gaseous IrHF2⁺ (quartet, cation of: difluorohydridoiridium) was studied in ωB97X-D3(BJ), where its Ir-H distance equals 1.550 Å, its Ir-F distance (center to ligand) equals 1.803 Å, its F-Ir-F angle equals 173 degrees and its F-Ir-H angle equals 94 degrees.
Cl₂ on a hydroxylated hexagonal La₂O₃(0001) slab with 10.0 surface OH per nm² (coverage 0.83 per nm², reacted: split into 2 × Cl (on La), 1 Cl-Cl bond opened) was studied in ωB97M-V//r2SCAN+rVV10 (remark: not checked against measurements; one of several forms of this termination; the surface is metastable, as it has a lower form; other products may be lower), where its reactive adsorption energy from the gas (negative if exothermic) equals -1.95 eV.
In(OH)F(H₂O)–NHIn(OH)₂(H₂O) + H₃O⁺(aq) (In–N acid hydrolysis, InN cluster model) (3 more waters included explicitly, 1 mol dm⁻³ etchant, proceeds by hydrolysis) was studied in LC-ωPBE-D3(BJ)/SMD//B3LYP-D4 (remark: this method missed its lab check; the metal has fewer neighbors than in many solids, so may react far more easily than its film; the metal may hold too few waters; ωB97M-V's barriers on metals are below measured ones; forms with a further bridge, which can be much lower, were left out), where its Gibbs energy barrier at 25 °C (largest rise from the reactants or any minimum reached first) equals 75.8 kJ/mol and its log10 of the Eyring rate per bond in s⁻¹ (25 °C, 1 mol/L of etchant) equals -0.5.
Within LAK on r2SCAN geometries, a Zn atom (bonded to 4 O; 3.15 Å from the defect) at an O vacancy (charge +2; the missing O was bonded to 2 In and 2 Zn; nearest metals Zn at 2.3 Å, In at 2.4 Å, Zn at 2.5 Å, In at 2.6 Å and Zn at 3.0 Å) in amorphous In-Ga-Zn oxide (In:Ga:Zn = 5:1:6) (remark: such values missed their lab check; a learned potential made the glass) is found to have a quadrupole coupling C_Q of ⁶⁷Zn of 28.8 MHz.
Within harmonic transition-state theory on r2SCAN+rVV10//rev-vdW-DF2, the transfer of one oxygen atom from adsorbed MoOBr₄ to the Mo/N-terminated β-Mo₂N(001) surface to leave adsorbed MoBr₄ (remark: the same calculation in rev-vdW-DF2 missed its lab check on barriers; the path may rise further; a much lower path may exist; only an estimate, as no saddle converged; further bonds break past the saddle) is found to have a log10 of the forward rate constant in s⁻¹ (200 °C) of -3.5, a log10 of the forward rate constant in s⁻¹ (300 °C) of -0.7, a log10 of the forward rate constant in s⁻¹ (400 °C) of 1.3 and a log10 of the reaction probability per collision from the gas (300 °C) of 0.0.
Within ωB97M-V with measured sublimation enthalpies, the reaction RuCl2(CO)3(g) + O3(g) → Ru(s) + 3 CO2(g) + Cl2(g) (remark: this method missed its lab check) is found to have a reaction enthalpy at 298 K of -8.03 eV.
Within transition-state theory on ωB97M-V//r2SCAN+rVV10, MoO2Cl2 adsorbed on hydroxylated wurtzite ZnO(0001), with 5.6 bridging OH per nm² (1.08 nm² cell) (remark: not checked against measurements; includes a rearrangement of the surface; the polar slab has an unscreened field) is found to have a Arrhenius activation energy of molecular desorption (250 °C) of 3.43 eV, a log10 of the rate constant of molecular desorption in s⁻¹ (150 °C) of -22.6, a log10 of the rate constant of molecular desorption in s⁻¹ (250 °C) of -14.8, a log10 of the rate constant of molecular desorption in s⁻¹ (350 °C) of -9.5 and a log10 of the rate constant of molecular desorption in s⁻¹ (450 °C) of -5.7.
Within RPBE//r2SCAN+rVV10, the removal of one surface atom as SiF4(g) on rearranged form of amorphous SiO2 with F, after replacing 4.1 O per nm² by 2 F each (1.45 nm² cell) (remark: not checked against measurements; a rebuilt layer, which a real surface needn't reach; an upper bound; one patch of a glass that a learned potential made) is found to have a removal energy (at the easiest site found, with any ligands taken from the surface) of 0.38 eV.
the reaction [Pt(OH)₂(H₂O)₄]²⁺ ⇌ [Pt(OH)₃(H₂O)₃]⁺ + H⁺ in aqueous solution was studied in PBE0-D3(BJ)/SMD//B3LYP-D4 with no outer waters and a literature proton hydration energy (remark: the same calculation in ωB97M-V/SMD missed its lab check; the method's mean absolute error on like measurements is 4.1 log units), where its pKa at 25 °C equals -6.7.
gaseous In(NH3)⁻ (triplet, in loosely held pieces, anion of: ammineindium) was studied in r2SCAN-D4//ωB97X-D3(BJ) (remark: the singlet is spin-contaminated, so the true gap is probably about twice this), where its electronic energy of the singlet relative to the triplet equals 0.10 eV.
Within PBEsol on rescaled r2SCAN geometries, an unsupported (111) film with a thickness of 1.81 nm, made of cubic elemental tantalum (Ta) in Im3̄m (19-layer slab) (remark: functionals differ widely on its moments) is found to have a density of states at the Fermi level of 1.42 states/(eV atom).
Within ωB97M-V/SMD//B3LYP-D4, the cleavage of the Ge–Si bond by HF in water for the GeH(OH)₂-SiH₃ cluster model of SiGe (3 additional explicit H₂O, etchant at 1 mol L⁻¹, associative reaction path) (remark: this method missed its lab check; ωB97M-V's barriers for Ge and SiGe are far above those from measured etch rates) is found to have a gas-phase electronic part of the Gibbs energy barrier at 25 °C of 121.9 kJ/mol, a continuum solvation part of the Gibbs energy barrier at 25 °C of -17.6 kJ/mol, a zero-point part of the Gibbs energy barrier at 25 °C of 3.4 kJ/mol, a thermal enthalpy part of the Gibbs energy barrier at 25 °C of -0.5 kJ/mol and an entropic (-TΔS) part of the Gibbs energy barrier at 25 °C of 49.8 kJ/mol.
Within HSE06-D3(BJ)//r2SCAN+rVV10, the reaction [C2H2N3]* + Hf(NMe2)4 → NMe2* + [C2H2N3]Hf(NMe2)3 (Hf(NMe2)4 = tetrakis(dimethylamido)hafnium) at a full inhibitor layer of 1,2,4-triazole (bound by triazole + NH2* → C2H2N3* + NH3; 3.4 per nm²) on amorphous Si3N4 with 4.3 NH2 and 4.3 NH per nm² (1.16 nm² cell) (remark: not checked against measurements; its edge-sharing tetrahedra may be unusually reactive; one patch of a glass that a learned potential made; the slab has a lower form) is found to have a transition-state energy (relative to the separated reactants) of 0.72 eV, an activation barrier (from the adsorbed state) of 1.84 eV, a reaction energy (from the separated reactants to the adsorbed products) of -1.85 eV and a reaction energy (from the separated reactants to the separated products) of -0.87 eV.
Within r2SCAN-D4//ωB97X-D3(BJ), the gas-phase dissociative ionization e⁻ + Rh(C5Me5)(CO) → Rh(CO)⁺ + C5Me5 + 2 e⁻ (remark: not checked against measurements; a ground state's spin is unsure) is found to have a thermochemical threshold energy at 0 K of 10.93 eV.
Within ωB97X-D3(BJ), gaseous SF2Br (name: bromodifluorosulfur) is found to have a S-F distance (center to ligand) of 1.682 Å, a S-Br distance of 2.160 Å, a Br-S-F angle of 90 degrees and a F-S-F angle of 162 degrees.
Within DD-PBE0, a single N-for-O substitution in amorphous-phase In₂O₃ (at an O site with original In–O bond lengths of 2.04, 2.05 and 2.10 Å) (remark: a learned potential made the glass; not checked against measurements, and a related check on crystals missed; a single hole may be bound too weakly; one site in one model; may include the glass's own relaxation) is found to have an effective correlation energy U of -0.59 eV.
A C substitutional on Si in zinc-blende GeSi (ordered alloy, ground-state structure in each charge state) was studied in DD-r2SCAN (remark: the same atoms are lower as another defect; not checked against measurements), where its relaxation volume (charge 0) equals -22.1 Å³, its slope of the formation energy with tensile biaxial strain in the (001) plane (charge 0) equals 156 meV/% and its slope of the formation energy with tensile strain under uniaxial stress along [110] (charge 0) equals 75 meV/%.
Within DFT-r2SCAN, N on O's site in amorphous Ga-Zn oxide (Ga:Zn = 2:1) (at an O site originally bonded to Ga at 1.94 Å, Zn at 1.97 Å, Zn at 1.98 Å, Ga at 2.13 Å) (remark: a learned potential made the glass; not checked against measurements, and a related check on crystals missed; a single hole may be bound too weakly; one site in one model) is found to have an effective correlation energy U of 0.07 eV.
Within DFT-r2SCAN, H bound to the Ti vacancy in tetragonal dititanium nitride (Ti₂N) in P4₂/mnm (hydrogen with 3 Ti and 1 N in its coordination shell) is found to have a vibrational energy ħω of H in the fixed host (lowest of three modes) of 78 meV, a vibrational energy ħω of H in the fixed host (middle of three modes) of 94 meV and a vibrational energy ħω of H in the fixed host (highest of three modes) of 183 meV.
The reaction SiH2(g) + Cl* → SiH2Cl* (insertion in a surface bond) at a surface Si atom on Cl-covered Si(111) (1.15 nm² cell) was studied in RPBE//r2SCAN+rVV10 (remark: not checked against measurements; a structure isn't fully relaxed; other bonds change too), where its adsorption energy before reaction (negative if bound) equals 0.08 eV.
Within r2SCAN+rVV10, an unsupported 12-cation-layer slab model of the (101̄0) surface of α-Al₂O₃ (corundum, R3̄c) (indexing cell: 4.8 × 4.8 × 13.0 Å, adsorbates: none) (remark: not checked against measurements) is found to have a spacing between cation layers 1 and 2 (counted from the surface, mean of both faces) of 1.373 Å, a spacing between cation layers 2 and 3 (counted from the surface, mean of both faces) of 1.468 Å, a spacing between cation layers 3 and 4 (counted from the surface, mean of both faces) of 1.325 Å, a spacing between cation layers 4 and 5 (counted from the surface, mean of both faces) of 1.404 Å, a spacing between cation layers 5 and 6 (counted from the surface, mean of both faces) of 1.355 Å and a spacing between cation layers 6 and 7 (counted from the surface, mean of both faces) of 1.383 Å.
In4PbBi3 in I4/mcm (r2SCAN structure) was studied in r2SCAN + SOC + Boltzmann transport with a constant mean free path (remark: the same calculation in r2SCAN missed its lab check; without dispersion, so weakly bound layers or chains may lie too far apart; so anisotropic that a polycrystal's value can lie far from the mean), where its ordinary weak-field Hall coefficient at 295 K (negative if electron-like) (field along a) equals 1.56 ×10⁻¹⁰ m³/C, its ordinary weak-field Hall coefficient at 295 K (negative if electron-like) (field along c) equals 0.936 ×10⁻¹⁰ m³/C and its ordinary weak-field Hall coefficient at 295 K (negative if electron-like) (averaged over directions) equals 1.35 ×10⁻¹⁰ m³/C.
Within transition-state theory on rev-vdW-DF2//r2SCAN+rVV10, the reaction [C5H4N]* + Ru(EtCp)2 → EtCp* + [C5H4N]Ru(EtCp)* (Ru(EtCp)2 = bis(ethylcyclopentadienyl)ruthenium) at a full inhibitor layer of pyridine (bound by pyridine → C5H4N* + ½ H2; 4.7 per nm²) on clean Cu(111) (surface cell area 1.48 nm², p = 10 Pa) (remark: not checked against measurements; from a constrained structure, not a true saddle; with estimated vibrations) is found to have a log10 of the rate constant of the reaction from the adsorbed state in s⁻¹ (250 °C) of -47.1.
Within HSE06 ΔSCF on r2SCAN+rVV10 geometries, a C atom (in C5HF6O2; bonded to O and 2 C; one of 2 alike) of reacted hexafluoroacetylacetone (enol) (split into C5HF6O2 (on In and Zn) and H (on O)) on bare a-InGaZnO₄ (adsorbed at an areal density of 0.86/nm²) (remark: its lab check passed, but had no case like this; one small patch, and a learned potential made the glass; other products may be lower; less sure, as electrons probably drifted into a level that the hole pulls down) is found to have a core-level C 1s binding energy (from the vacuum level of the adsorbate-free surface, calibrated to one measured line) of 293.89 eV.
model 2 of an O vacancy with added 2 F near the a-SiO₂/a-InGaZnO₄ interface (1.8 Å from interface 2 on the amorphous SiO₂ side) was studied in DFT-r2SCAN (remark: one site in one model; shallow levels aren't counted), where its stable charge across the gap of amorphous InGaZnO4 equals 0.00 e.
Within RPBE at r2SCAN's lattice, Cl on C's site next to N on C's site in 4H-SiC in P63mc (4H polytype, charge 0, C1 symmetry, atom: the defect's N, with 3 Si as neighbours) (remark: the structure may be metastable in r2SCAN) is found to have a single-atom (Einstein) wavenumber (stiffest axis, with all other atoms held) of 780 cm-1.
Within r2SCAN ΔSCF on HSE06 geometries, an O atom (bonded to 3 Al at 1.75 to 1.87 Å; 3.0 Å from the defect's centre; 3.4 Å into the amorphous Al2O3 from the interface) at an O vacancy (charge +2; 5.4 Å into the amorphous Al2O3 from the interface) in a stack of a-Al₂O₃/(2̄01) β-Ga₂O₃ heterostructure (remark: atoms' shifts narrowly missed their lab check; one small model of the interface; the glass has partly ordered; includes a wider rearrangement of the stack; atoms move off their sites) is found to have a core-level O 1s binding-energy shift (relative to the same atom without the defect) of 1.04 eV.
the gas-phase dissociative electron attachment e⁻ + GeMeI2 → GeI2 + CH3⁻ was studied in r2SCAN-D4//ωB97X-D3(BJ) (remark: not checked against measurements), where its thermochemical threshold energy at 0 K equals 1.51 eV.
a 1T-HfS₂-monolayer-supported Au6 cluster (without surface reaction) was studied in rev-vdW-DF2 (remark: the same calculation in r2SCAN+rVV10 missed its lab check; the flat form isn't level), where its energy of the heaped or upright form less the flat-lying form equals -0.11 eV.
W on Al's site in B2 NiAl in Pm-3m was studied in DFT-r2SCAN (remark: not checked against measurements), where its relaxation volume equals 5.0 Å³, its slope of the formation energy with tensile biaxial strain in the (001) plane equals -40 meV/% and its slope of the formation energy with tensile strain under uniaxial stress along [100] equals -12 meV/%.
Within transition-state theory on HSE06//r2SCAN+rVV10, a single H adatom on bare rutile TiO2(110) (remark: the same calculation in r2SCAN+rVV10 missed its lab check on barriers; the program warned about an electronic state; may depend on the cell and k-mesh; depends on the slab's thickness; the prefactor is assumed, and may be tenfold off) is found to have a rate per path of hopping in the easiest direction (25 °C) of 3e-09 s⁻¹, a rate per path of hopping in the easiest direction (100 °C) of 7.2e-05 s⁻¹, a rate per path of hopping in the easiest direction (250 °C) of 7.8 s⁻¹ and a rate per path of hopping in the easiest direction (400 °C) of 5100 s⁻¹.
Within transition-state theory with Eckart tunneling on ωB97M-V//ωB97X-D3(BJ), the protolytic elimination of HBr from TaBr₅ + HCl to form TaBr₄Cl in the gas phase (remark: this method missed its lab check on rates) is found to have a log10 of the rate constant in cm³ molecule⁻¹ s⁻¹ (100 °C, high-pressure limit) of -16.1, a log10 of the rate constant in cm³ molecule⁻¹ s⁻¹ (200 °C, high-pressure limit) of -15.5, a log10 of the rate constant in cm³ molecule⁻¹ s⁻¹ (300 °C, high-pressure limit) of -15.0 and a log10 of the rate constant in cm³ molecule⁻¹ s⁻¹ (400 °C, high-pressure limit) of -14.7.